Calculated properties

compound	space group	case	method	result
β-CeZnPO	-	at 600 kelvin	DFT (r2SCAN)	frequency below which phonons contribute 50% of κL in 100 nm grains 71 1/cm; frequency below which phonons contribute 90% of κL in 100 nm grains 129 1/cm
NH₄AgWS₄	I4̄, No. 82	-	r²SCAN+rVV10	mean atomic volume 16.6 Å^3/atom
Lu₃(SeO₃)₄F	P6₃, No. 173	-	DFT (r2SCAN)	u_rms,∥c(F, 298 K) 0.105 Å; rms displacement of F perpendicular to c at 298 K 0.099 Å
RbAlSiO₄	Pna2₁, No. 33	conduction electrons	r²SCAN + SOC	Seebeck coefficient at 600 K and a carrier concentration of 1e+18 cm⁻³ -485 μV K⁻¹; Seebeck coefficient at 600 K and a carrier concentration of 1e+19 cm⁻³ -290 μV K⁻¹; Seebeck coefficient at 600 K and a carrier concentration of 1e+20 cm⁻³ -117 μV K⁻¹